formula & space group & system & theory & result \\
\hline
Al2CoRu & P4/mmm, no. 123 & +1.5% uniaxial strain parallel to [001] & MACE-MPA-0 (machine-learned potential) & lowest q = 0 optical phonon frequency ν_opt (minus sign if imaginary) 162.1 cm⁻¹ \\
AlInO3 & R3c, no. 161 & - & PBEsol & lowest q = 0 optical phonon frequency ν_opt (minus sign if imaginary) 144.8 cm⁻¹ \\
SrTe3Zr & P6_3/mmc, no. 194 & - & PET-OMat-S (machine-learned potential) & lowest q = 0 optical phonon frequency ν_opt (minus sign if imaginary) -68.32 cm⁻¹ \\
zinc-blende InN & - & +2% uniaxial strain parallel to [111] & SCAN & lowest q = 0 optical phonon frequency ν_opt (minus sign if imaginary) 452.2 cm⁻¹ \\
I2N2TiZr & Pmm2, no. 25 & - & PBE+D3(BJ) & lowest q = 0 optical phonon frequency ν_opt (minus sign if imaginary) 39.74 cm⁻¹ \\
Cr3GaO & Pm-3m, no. 221 & at 5 GPa & PBEsol & lowest q = 0 optical phonon frequency ν_opt (minus sign if imaginary) 58.78 cm⁻¹ \\
ScInAl2N4 & P3m1 & -1.5% biaxial strain in the (11-20) plane & PBE & lowest q = 0 optical phonon frequency ν_opt (minus sign if imaginary) 83.24 cm⁻¹; ε_∞ (isotropic average) 5.891; zero-frequency electronic refractive index (directional average) 2.427 \\
GaSTeTl & Fmmm, no. 69 & - & SevenNet-0 (machine-learned potential) & lowest q = 0 optical phonon frequency ν_opt (minus sign if imaginary) -99.36 cm⁻¹ \\
BInP2 & P-4m2, no. 115 & - & PBEsol+D3(BJ) & lowest q = 0 optical phonon frequency ν_opt (minus sign if imaginary) 109.3 cm⁻¹ \\
Al5Co3Ir2 & P-6m2, no. 187 & - & PET-OMat-S (machine-learned potential) & lowest q = 0 optical phonon frequency ν_opt (minus sign if imaginary) 29.35 cm⁻¹ \\
CdSeTeZn & P3m1, no. 156 & +0.8% uniaxial strain parallel to [11-20] & SevenNet-0 (machine-learned potential) & lowest q = 0 optical phonon frequency ν_opt (minus sign if imaginary) 39.66 cm⁻¹ \\
CoNiTe2 & P-3m1, no. 164 & +1% uniaxial strain parallel to [0001] & PBE & lowest q = 0 optical phonon frequency ν_opt (minus sign if imaginary) 91.44 cm⁻¹ \\
AgAlPdTi & F-43m, no. 216 & - & PET-MAD-S 1.6 (machine-learned potential) & lowest q = 0 optical phonon frequency ν_opt (minus sign if imaginary) 147.1 cm⁻¹ \\
marcasite-type FeSe2 & - & - & SevenNet-l3i5 (machine-learned potential) & lowest q = 0 optical phonon frequency ν_opt (minus sign if imaginary) 121.6 cm⁻¹ \\
TaFeSb & F-43m & on the lattice of VFeSb & PBEsol & lowest q = 0 optical phonon frequency ν_opt (minus sign if imaginary) 215.4 cm⁻¹ \\
LaYGa2O6 & P-3m1 & on the lattice of LaYLu2O6 & PBE & lowest q = 0 optical phonon frequency ν_opt (minus sign if imaginary) 35.36 cm⁻¹; ε_∞ (isotropic average) 4.757; zero-frequency electronic refractive index (directional average) 2.181 \\